DFT results

crystal & symmetry & theory & result \\
\hline
Zr₂CSb & P6₃/mmc & DFT-PBEsol & density of states within about 0.2 eV of the Fermi energy 0.509 states/eV per atom \\
Cd₂Si₃GeO₁₀ & P1̄ & DFT (r2SCAN) & volume per atom 10.4 Å3/atom \\
Ag₂Cu & I4/mmm & HSE12s & volume per atom 16.0 Å3/atom \\
TaSn₃S₅Te₃ & Pm & rVV10 & enthalpy of formation -0.44 eV per atom \\